Task: estimate the DFT (r2SCAN) result for Ho3O6Sc in R-3.
Answer: energy of formation -3.93 eV per atom

Task: estimate the DFT (r2SCAN) result for CCr3Ge in Cmcm.
Answer: energy of formation -0.04 eV per atom

Q: What does DFT (r2SCAN) give for C2GdMo in Pnma?
A: The energy of formation is -0.30 eV per atom.

Q: What does r2SCAN+U give for Ba2Cr2F11Rb in I4/mmm?
A: The energy of formation is -3.55 eV per atom.

Q: What does r2SCAN+D4 give for GeSiS3 in P21/c?
A: The energy of formation is -0.55 eV per atom.

In experiments on FeAl3 (C2/m), the formation enthalpy is -112 kJ/mol.
Task: estimate the r2SCAN+rVV10 result for FeAl3 in P42/mnm.
Answer: energy of formation -0.19 eV per atom

Task: estimate the DFT (r2SCAN) result for AgO2Pt in P2/m.
Answer: energy of formation -0.46 eV per atom

Q: What does r2SCAN+rVV10 give for Ca3La3Pt4 in R-3?
A: The energy of formation is -0.96 eV per atom.